{"compound": "Ag2ScNaCl6", "space_group": "No. 146", "method": "DD-r2SCANH", "calculated lowest direct bandgap [eV]": 5.824}
{"compound": "La2Hf2O5Se2", "space_group": "I4/mmm", "system": "-0.75% biaxial strain in the (001) plane", "method": "HSE03", "calculated lowest direct bandgap [eV]": 2.517}
{"compound": "SnTi2Si3C6", "space_group": "No. 1", "method": "HSEsol", "remark": "doubtful: this method may have relaxed the cell to another structure than the given one", "calculated lowest direct bandgap [eV]": 0.830}
{"compound": "NbYSrBaO6", "space_group": "No. 82", "method": "HSE06 hybrid DFT", "calculated lowest direct bandgap [eV]": 4.827}
{"compound": "C3H20N4S10", "space_group": "Fmm2", "method": "PBE0", "calculated lowest direct bandgap [eV]": 3.214}
{"compound": "B2ClBr5", "space_group": "No. 6", "system": "at 2 GPa", "method": "DFT-LDA", "calculated lowest direct bandgap [eV]": 3.683}
{"compound": "Sc4Ba3O9", "space_group": "No. 148", "system": "-2% biaxial strain parallel to (0001)", "method": "HSE06 hybrid DFT", "remark": "doubtful: the cell's symmetry or starting geometry may have kept it from a lower structure", "calculated lowest direct bandgap [eV]": 5.284}
{"compound": "BAlN2", "space_group": "No. 29", "system": "+3% biaxial strain parallel to (001)", "method": "GGA-PBEsol", "calculated lowest direct bandgap [eV]": 3.798}